- KLiCdSe$_2$ [P3m1, no. 156]: r²SCAN+rVV10 energy of formation -1.19 eV per atom